Simulation summary

formula  symmetry  method  near-Fermi-level density of states (DOS, window half-width ≈ 0.2 eV) [states/eV per atom]  mean Fermi velocity ⟨vF⟩ [10⁵ m/s]
AuLuOsY  F-43m  PBEsol+SOC  0.514  6.047